Crystal	Case	Functional	Remark	Result
adsorbed layer of iodine atoms on the Si termination of TiSi(210) (lattice constants a > c > b)	A = 0.97 nm²	rev-vdW-DF2	not checked against measurements	integral formation energy per adsorbate at 8.2 nm⁻², referred to gaseous I2 -1.20 eV
cleavage of bromine from surface-bound SiBr$_{2}$Cl$_{2}$, with SiBrCl$_{2}$ and Br both staying adsorbed, on tetragonal WSi$_{2}$(112) terminated by silicon	-	optB88-vdW//rev-vdW-DF2	not checked against measurements	reaction energy with each species adsorbed separately -1.62 eV